Calculated properties

[DFT (r2SCAN)] Sr3Y2O6 [I4/mmm]: ρ_calc = 4.74 g cm⁻³
[DFT (r2SCAN)] Zr2ZnGa9 [P4/mmm]: ρ_calc = 7.09 g cm⁻³
[DFT (r2SCAN)] MgCo4Zn8 [I4/mmm]: ρ_calc = 7.33 g cm⁻³
[r2SCAN+U] BaCu3Mn4O12 [Im-3]: ρ_calc = 6.14 g cm⁻³
[DFT (r2SCAN)] TiNiPt6 [P4/mmm]: ρ_calc = 18 g cm⁻³
[DFT (r2SCAN)] Y5Sc4In4 [I4/m] (remark: elastically unstable): ρ_calc = 5.04 g cm⁻³
[r2SCAN+U] Ca2CrNbO6 [I4/m]: ρ_calc = 4.62 g cm⁻³
[DFT (r2SCAN)] Sr2C3 [Fdd2] (remark: elastically unstable): ρ_calc = 3.72 g cm⁻³